Computed values

ZrPtGa in #189
functional: r²SCAN
remark: not checked against measurements; the lattice has imaginary phonons at 295 K in one or more functionals
Zr s-state weight in the summed PDOS at E$_F$: 3 %
Zr p contribution to the projected density of states at the Fermi level: 3 %
PDOS_Zr-d(E$_F$)/ΣPDOS(E$_F$): 53 %
Pt s-state weight in the summed PDOS at E$_F$: 1 %
Pt p contribution to the projected density of states at the Fermi level: 4 %
PDOS_Pt-d(E$_F$)/ΣPDOS(E$_F$): 16 %